First-principles data

* Zr2NTe (Pmm2): PBE formation energy per atom -0.82 eV per atom
* RbCa4AsO3 (P-6m2): PBE0@PBE theoretical band gap Eg 2.84 eV
* α-magnesium sulphate, +2.4% uniaxial strain along [010], other dimensions held: PBEsol E_strain 2.041 meV atom⁻¹, uniaxial stress (tension positive) 3.068 GPa
* hexagonal diamond (carbon), +2% biaxial strain in the (0001) plane, other dimensions held: PBE me* 0.39 m₀; vs observed: unstrained C (diamond, Fd-3m): electron mass = 0.386 m_e (single crystal, conductivity, time-resolved cyclotron resonance)
* CuAlO2 (P63/mmc), on the lattice of CuGaO2: LDA theoretical smallest valence-to-conduction band gap at the same k-point 2.314 eV
* ruthenium silicide (RuSi2) (Fm-3m), on the lattice of CoSi2: CHGNet 0.3.0 (machine-learned potential) (remark: without LO-TO splitting) highest optical phonon frequency at Γ 175 cm⁻¹
* Au-Ag-In compound Au2AgIn (P-6m2): PET-OMat-S (machine-learned potential) V/N 22.6 Å³/atom
* ZrTaMoSi6 (P2): r²SCAN+rVV10 DOS within ~0.2 eV of EF 0.285 states/eV per atom